[MS2] rutile GeO₂(001) slab [No. 136], 4.4 Å film: electron affinity = 6.37 eV
[HSE06@PBE] ordered Ga₀.₆Al₀.₄As(100) slab [No. 44], 6.1 Å film: electron affinity = 4.63 eV
[PBE] Li₃Zn₂SbO₆(010) slab [No. 12], 9.2 Å film: electron affinity = 3.38 eV
[AM05] ordered Hf₀.₅Ti₀.₅O₂(100) slab [No. 4], 14.6 Å film: electron affinity = 4.84 eV
[PBE] CaF₂, film, in (111) orientation,, about 13 Å thick, with H for the outermost F: electron affinity = 1.40 eV
[PBEsol] Ga₃As₂P(100) slab [No. 119], 8.0 Å film: electron affinity = 4.10 eV
[r2SCAN] CdHg₂Te₃(010) slab [No. 44], 6.9 Å film: electron affinity = 3.98 eV
[r2SCAN] CrOBr, two-dimensional (2D) nanosheet: electron affinity = 4.68 eV